DFT results

| crystal | symmetry | system | method | remark | substitutional energy [eV] |
|---|---|---|---|---|---|
| SiSn7 | P-43m | C_{Si} defect, 1-in-4 replacement | DFT (PBEsol) | - | 2.65 |
| CHfNNb | R3m | Ti_{Hf} defect, 1-in-7 replacement | DFT (LDA) | - | 0.28 |
| B3N2P | R32 | Si substituting for N (site 2 of 2), 1 in 12 | PBEsol+D3 | doubtful: it includes the strain energy of another functional's geometry | 2.80 |
| AlGaO3 | R32 | Ge_{Ga} defect, 1-in-8 replacement | PET-OMat-S (machine-learned potential) | - | 1.93 |